DFT results

Task: estimate the r²SCAN result for Ag2BeSiTe4 (space group I-42m) (temperature: 300).
Answer: lattice thermal conductivity along c at 300 K by the Boltzmann equation in r2SCAN 1.43 W/(m K)

Task: estimate the r2SCAN+U result for SnVO4 (space group Cmmm).
Answer: largest atomic moment 0.83 μB, magnetisation 0.18 T and lead of parallel spins over the best other order 1 meV per magnetic atom

Task: estimate the r²SCAN result for CaPtO3 (space group Cmcm).
Answer: energy of formation -1.79 eV/atom

Task: estimate the G0W0 from r2SCAN result for GeO (space group P212121).
Answer: complexity factor of the electrons by G0W0 1.4, electron mass by G0W0, in the lightest direction 0.38 mₑ, electron mass by G0W0, in the heaviest direction 1.44 mₑ, assured complexity factor of the electrons by G0W0 1.4 and assured density-of-states mass of the electrons by G0W0 0.77 mₑ

Task: estimate the r²SCAN result for Ti2S (space group Pnnm).
Answer: root-mean-square Fermi velocity 2.12 10⁵ m/s, plasma frequency along a 1.86 eV, plasma frequency along b 1.99 eV and plasma frequency along c 2.66 eV

Task: estimate the HSE result for TeSeO4 (space group Ima2).
Answer: computed band gap 4.30 eV

Q: What does r2SCAN, on the structure from B3LYP, of the electrons alone, at long wavelengths give for MgBeGe2As4 (space group I-4)?
A: The refractive index in r2SCAN is 3.406 and the birefringence in r2SCAN is 0.087.

Q: What does HSE give for RuAsTe (space group P2_1/c)?
A: The volume is 19.5 Å³/atom.

Task: estimate the r²SCAN result for the Zr4C2O(100) surface (space group C2/m).
Answer: surface energy 1.77 J/m2

Q: What does r²SCAN give for wolframite indium tantalate?
A: The lattice thermal conductivity along a at 300 K by the Boltzmann equation in r2SCAN is 12.70 W/(m K), the lattice thermal conductivity along b at 300 K by the Boltzmann equation in r2SCAN is 9.53 W/(m K), the lattice thermal conductivity along c at 300 K by the Boltzmann equation in r2SCAN is 16.01 W/(m K), the free path beyond which half of the heat is carried at 300 K by the Boltzmann equation in r2SCAN is 48.8 nm, the mean lattice thermal conductivity with one isotope of each element at 300 K by the Boltzmann equation in r2SCAN is 12.76 W/(m K) and the share of the heat-carrying phonons' scattering that is by four-phonon collisions at 300 K by the Boltzmann equation in r2SCAN is 3.7 %.

Task: estimate the r2SCAN+rVV10 result for InPbBi (space group Pnma).
Answer: density 9.66 g/cm³, energy above competing phases 59 meV/atom, cohesive energy 2.73 eV/atom and states at Fermi level 0.49 per eV per atom

Q: What does r2SCAN+rVV10 give for Bi3In3Se8 (space group R-3m)?
A: The bulk modulus is 52 GPa.

Q: What does r²SCAN give for the C15 ScNi2(100) surface (no spin)?
A: The work function is 3.68 eV.

Q: What does r²SCAN give for strontium germanate (SrGeO3) (space group P-1)?
A: The energy of formation is -2.52 eV/atom.

Task: estimate the r²SCAN result for Ni5Ge (space group P4/mmm).
Answer: density 9.30 g/cm³, energy above competing phases 29 meV/atom, cohesive energy 4.66 eV/atom and states at Fermi level 0.93 per eV per atom

Q: What does r2SCAN+rVV10 give for Ag2GaBSe4 (space group P1) (no spin)?
A: The volume is 21.4 Å³/atom.